At the HSE06 level, N-decorated O vacancy near the interface of amorphous HfO2 on amorphous SiO2 (2.7 Å into the amorphous HfO2 from interface 1) (remark: one site in one model; a metastable level; this method missed its lab check) shows a transition level above valence band of amorphous HfO2 (+1/0) of 2.24 eV and a transition level above valence band of amorphous HfO2 (0/-1) of 2.24 eV.
According to TASK, interstitial O near the interface of amorphous HfO2 on amorphous Al2O3 (5.5 Å into the amorphous Al2O3 from interface 1, bonded to 1 Al + 1 O at charge +1, bonded to 3 Al at charge -2) (remark: one site in one model; a metastable level in HSE06; the glass itself may hold the carrier; the same calculation in HSE06 missed its lab check) has a transition level above valence band of amorphous HfO2 (0/-1) of 0.72 eV.